r2SCAN gives Al4PAs3 in R3m a theoretical energy band gap of 1.76 eV.
LDA predicts that In₄S₅Se in C2, #5 (-0.5% strain applied along the [100] axis) has a longest In–X distance (X = first-shell neighbor) of 2.746 Å and a strain averaged over the two transverse directions of 0.186 %.
PW91 gives a sheet of BiSbSeTe₂ (uniaxially strained in-plane by +4.5%, normal to a shortest lattice vector) a reciprocal of the direction-averaged inverse hole effective mass of 0.470 m₀.
SCAN predicts that LiB in P6₃/mmc, #194 ([0001]–[1-100] shear strain: +4.5%) has a density of states within about 0.2 eV of the Fermi energy of 0.134 states/eV per atom, a ΔE vs. the undeformed cell of 0.548 meV atom⁻¹ and a σ_shear of 0.352 GPa.